InGaZnO4 with an amorphous structure, O atom (neighbours Ga at 1.85 Å (which has 4 O), Zn at 1.87 Å (3 O), Zn at 1.95 Å (4 O); 3.82 Å from the defect) at an O vacancy holding one H (charge +1; as H on metal; the missing O was bonded to 2 In and 1 Zn; nearest metals In at 2.0 Å, In at 2.2 Å, Zn at 2.6 Å, Ga at 3.4 Å and Ga at 3.6 Å) by LAK on r²SCAN geometries (remark: such values missed their lab check; a learned potential made the glass; includes a lasting rearrangement of the glass) -> ¹⁷O quadrupole coupling constant (C_Q) 3.98 MHz, electric-field-gradient (EFG) asymmetry η 0.18